formula, system, functional, remark, change of the top interface's conduction-band barrier relative to the unmodified interface [eV]
a shorted capacitor of wurtzite Al0.67Sc0.33N (0001) between Mo(110) electrodes, "8 cation planes thick, ordered alloy with zigzag chains of the rarer cation, bcc Mo strained to fit the film, abrupt single-domain model, with W in place of the metal of the electrode's first plane at its top interface, polarized toward the top interface", TASK on r2SCAN+rVV10 geometries, not checked against measurements, 0.09
a shorted capacitor of wurtzite Al0.67Sc0.33N (0001) between Ti-ended TiN(111) electrodes, "8 cation planes thick, ordered alloy with zigzag chains of the rarer cation, rock-salt TiN strained to fit the film, abrupt single-domain model, with Ru in place of the metal of the electrode's first plane at its top interface, polarized toward the top interface", LDA on r2SCAN+rVV10 geometries, not checked against measurements; the electrode is strained by up to 5.6%, -0.02
a shorted capacitor of wurtzite Al0.67Sc0.33N (0001) between Pt(111) electrodes, "8 cation planes thick, ordered alloy with zigzag chains of the rarer cation, fcc Pt strained to fit the film, abrupt single-domain model, with Mo in place of the metal of the electrode's first plane at its top interface, polarized toward the top interface", r2SCAN+rVV10, not checked against measurements; an electrode reconstructed, -0.73